{"formula": "Au-Ag-Cu compound Au3AgCu2", "sg": "P4/mmm", "case": "(110) slab, d_slab = 8.0 Å", "xc": "BEEF-vdW", "remark": "doubtful: it includes the strain energy of another functional's geometry", "surface energy γ [J/m^2]": 0.9}
{"formula": "Mg-Ni-Cu compound Mg2NiCu3", "sg": "R-3m", "xc": "DFT-LDA", "density of states within about 0.4 eV of the Fermi energy [states/eV per atom]": 0.392}
{"formula": "AlAsGa2Sb2", "sg": "Pm", "case": "Zn incorporated on the Ga sublattice (site 1 of 4), site fraction 1/8", "xc": "BEEF-vdW", "remark": "doubtful: it includes the strain energy of another functional's geometry", "ΔE_sub [eV]": 0.5}
{"formula": "I3NbSe", "sg": "C2/c", "xc": "HISS", "calculated widest DOS gap near the Fermi level E_F [eV]": 1.927, "calculated energy separation between the highest filled and lowest empty states [eV]": 1.927}
{"formula": "Mg-Pt-Pd-Au compound Mg4Pt2PdAu", "sg": "R-3m", "xc": "BEEF-vdW", "remark": "doubtful: it includes the strain energy of another functional's geometry", "E_form [eV atom⁻¹]": -0.7}
{"formula": "WC-type CMo", "case": "P incorporated on the C sublattice, site fraction 1/18", "xc": "DFT-LDA", "remark": "doubtful: it includes the strain energy of another functional's geometry", "ΔE_sub [eV]": 0.4}
{"formula": "ordered GeSe0.5Te0.5", "case": "Li incorporated on the Ge sublattice (3-fold site) in a sheet, x_Li = 12.5%", "xc": "HSE06 hybrid DFT", "remark": "doubtful", "E_vac − E_F [eV]": 4.6}
{"formula": "GeP2Zr4", "sg": "P21/m", "xc": "optB86b-vdW", "density of states within about 0.4 eV of the Fermi energy [states/eV per atom]": 0.507}